We ran kinetic Monte Carlo on r2SCAN on oxygen on Rh(111), after 100 L of O2 at 300 K and found that its atomic oxygen coverage Θ is 0.35 ML.

We ran PET-MAD (a learned potential, unrelaxed) on the Sn-on-Si substitution with 6 Ti and 2 Si neighbours in the film of the a-Ti₀.₆₂Si₀.₃₈-on-Si contact (site 8, sample 1) and found that its segregation energy relative to the bulk is 0.607 eV.